Ir(111), with a quarter layer of O in fcc hollows (2×2), recoil ejection of IrO from the surface, kick along the outward normal to the group IrO as a whole with ligands that it shared with its neighbours, which has 9 Ir-Ir and 2 O-Ir bonds to the surface and whose Ir lies 1.22 Å below the highest atom, 1.02 nm² cell at 0 K, one trajectory after a recoil of 9.908 eV by r2SCAN molecular dynamics -> net restoring force F acting on the recoiling IrO at 17.04 fs 3.68 eV/Å, net restoring force F acting on the recoiling IrO at 38.04 fs 3.56 eV/Å, net restoring force F acting on the recoiling IrO at 59.04 fs 4.10 eV/Å, net restoring force F acting on the recoiling IrO at 83.04 fs 1.19 eV/Å, net restoring force F acting on the recoiling IrO at 115.93 fs 1.96 eV/Å, net restoring force F acting on the recoiling IrO at 154.93 fs 1.28 eV/Å